Simulation summary

| Compound | Symmetry | Case | Functional | Remark | Result |
|---|---|---|---|---|---|
| gaseous ZrCp2Me2 | - | name: bis(cyclopentadienyl)dimethylzirconium | binary-encounter-Bethe (BEB) theory on Hartree-Fock orbitals with an ωB97M-V threshold | not checked against measurements; Hartree-Fock's electronic state may differ from DFT's | total electron impact ionisation cross-section at 10 eV 0.621 Å²; total electron impact ionisation cross-section at 12 eV 2.59 Å²; total electron impact ionisation cross-section at 15 eV 5.63 Å²; total electron impact ionisation cross-section at 20 eV 12.4 Å²; total electron impact ionisation cross-section at 30 eV 22.2 Å²; total electron impact ionisation cross-section at 50 eV 30.2 Å² |
| InGaZnO4 | P2/m | Al on Ga's site next to a vacancy of O, Ga and Zn ordered in rows, charge +2, on the O site with 1 Ga at 1.94 Å and 3 In at 2.21 to 2.23 Å, atom: O with 1 Al at 1.73 Å and 2 Zn at 1.99 Å, 1.7 Å from the defect | r²SCAN | - | QTAIM atomic charge of O in the ground state -1.47 e; Δq_Bader(O) relative to the pristine bulk -0.17 e |
| gas-phase dissociation AlMeCl2 → AlCl2 + CH3 | - | - | r²SCAN-D4//ωB97X-D3(BJ) | not checked against measurements | bond cleavage energy at 0 K 3.29 eV |
| gaseous Ge(dmamp)2⁻ | - | doublet, rearranged, anion of: bis(1-dimethylamino-2-methyl-2-propoxo)germanium | ωB97X-D3(BJ) | the ion is at best metastable | Hirshfeld partial charge on germanium -0.11 e; Hirshfeld spin on Ge 0.77 |
| reaction of adsorbed CoCl with adsorbed H to give adsorbed Co and adsorbed HCl on the Si-terminated (111) surface of CoSi2 | - | - | harmonic transition-state theory on optB88-vdW//rev-vdW-DF2 | the same calculation in rev-vdW-DF2 missed its lab check on barriers | lg(kf/s⁻¹) at 200 °C, site-normalised, unit coverages 0.4; lg(kf/s⁻¹) at 300 °C, site-normalised, unit coverages 2.8; lg(kf/s⁻¹) at 400 °C, site-normalised, unit coverages 4.4; log10 kb (s⁻¹ per site, unit coverages) at 300 °C 10.4 |
| a single Mo adatom on Zr(0001) | - | - | transition-state theory on r²SCAN+rVV10 with PBEsol's prefactor | this method missed its lab check on barriers; functionals disagree on its spin; the slab's magnetism may be an artefact | Γ_hop per path in the easiest direction at 25 °C 4.7e+09 s⁻¹; Γ_hop per path in the easiest direction at 100 °C 1.6e+10 s⁻¹; Γ_hop per path in the easiest direction at 250 °C 6.5e+10 s⁻¹ |
| pair of neutral Ge and Pt atoms in vacuum | - | state: lowest found, energy reference: free atoms | scalar-relativistic r²SCAN | not checked against measurements | interaction energy at a separation of 0.8 Å 508.4 eV; interaction energy at a separation of 0.9 Å 311.1 eV |
| polar Pca2₁ phase of ZrO2 with 9.38 cat.% Ce | - | mechanically free, single SQS configuration Zr29Ce3O64, uniform polarization flip, spacer layers turn polar and polar layers turn into spacers | HSE06 on r²SCAN+rVV10 geometries | - | calculated bandgap energy (at the transition state) 4.03 eV |
| amorphous ternary oxide containing indium and zinc in a mole ratio of 1 to 1 | - | Zn atom (neighbours O at 1.92, 1.97, 2.00 and 2.12 Å; H at 1.76 Å; nearest metal Zn at 2.88 Å; 1.76 Å from the defect) at interstitial H (charge 0; as H on metal; nearest metals Zn at 1.8 Å, Zn at 1.8 Å, In at 3.6 Å, In at 3.6 Å and Zn at 3.6 Å) | LAK on r²SCAN geometries | a learned potential made the glass; this form is never the stable one in HSE06 | atomic s spin population ρs in the PAW sphere -0.014 electrons; p contribution to the atom's net spin in its projector augmented-wave (PAW) sphere -0.002 electrons; local d spin magnetization in the PAW sphere 0.089 electrons |
| amorphous In-Ga-Zn oxide (In:Ga:Zn = 1:3:2) | - | Ga atom (bonded to 4 O; 3.05 Å from the defect) at an O vacancy holding two H (charge 0; as two H on metals; the missing O was bonded to 1 Ga and 3 Zn; nearest metals Ga at 1.8 Å, Zn at 2.0 Å, Zn at 2.2 Å, Zn at 2.2 Å and Ga at 3.0 Å) | r²SCAN | such values missed their lab check; a learned potential made the glass | nuclear quadrupole coupling constant C_Q of ⁷¹Ga 16.2 MHz; asymmetry ηQ of the quadrupole coupling tensor 0.51 |
| clean Si(100)-p(2×2) with buckled dimers | - | C atom (bonded to 3 H and Si; one of 3 alike) of intact adsorbed SiMe3(OH), adsorbed at a surface density of 0.85 × 10¹⁴ per cm² | r²SCAN ΔSCF on r²SCAN+rVV10 geometries | its lab check passed, but had no case like this; at best metastable, as a reacted form is lower | C 1s binding energy (referenced to the vacuum level of the adsorbate-free surface, calibrated to one measured line) 289.78 eV |
| vacuum-separated HfO2 (001) slab containing 6 cation planes and constructed from the non-centrosymmetric orthorhombic structure (space group Pca2_1) | - | c is the polar axis, NH on O sites at 1 per 26 Å² on each surface, faces assigned from the as-cleaved polarization | HSE06 on r²SCAN+rVV10 geometries | not checked against measurements | relative energy of the parent bulk polymorph, referenced to bulk monoclinic P21/c 72.4 meV per cation |
| boron-doped bulk AlN in the graphite-like hexagonal phase (sheets held planar, 8.33% total doping on a cation basis, alternating doped and undoped sheets) | - | Al44B4N48 supercell, zero stress | GGA-PBEsol | not checked against measurements | total energy relative to the wurtzite structure 235.0 meV per formula unit |
| Cu atom dissolved interstitially in amorphous Zr2Al2O7 | - | charge state q = +1, arithmetic mean over cells | r²SCAN | a learned potential made the glass | Bader charge of Cu at the transition state of migration 0.61 e; M_tot (migration transition state) 0 Bohr magnetons; d_min(Cu–X), X = any atom, migration saddle point 1.90 Å; E_strain of the glass (transition state of migration) 0.82 eV |
| clean Cu(111) | - | reaction Et2S2 → C2H5S* + C2H5S* (Et2S2 = diethyl disulfide), supercell area of 0.88 nm² | rev-vdW-DF2//r²SCAN+rVV10 | r2SCAN+rVV10 missed its lab check on barriers; crowded by its periodic images | ΔE‡ (from the adsorbed state) 0.16 eV; TS energy relative to separated reactants -0.97 eV |
| Si3N4 (amorphous, surface F: 4.3 nm⁻², surface NH: 4.3 nm⁻²) | - | etch step (*N)SiF3 + HF(g) + NH3(g) → *NH + NH3(g) + SiF4(g) (HF breaking the last Si-N back bond, with NH3 as the proton's relay; once the site has reacted with 2 HF), reaction site: Si, initial bonds to F: 1.57, 1.58 and 1.58 Å, to N: 1.67 Å, bond broken: 1.67 Å, cell area: 1.16 nm² | HSE06-D3(BJ)//r²SCAN+rVV10 | one patch of a glass that a learned potential made; one site of one small amorphous model; the surface is metastable, as it has a lower form | calculated electronic band gap of the thin slab prior to the step, with surface states included 5.08 eV; slab HOMO energy vs. vacuum before the reaction step -6.86 eV; energy of the lowest unoccupied state of the initial slab, referenced to vacuum -1.79 eV |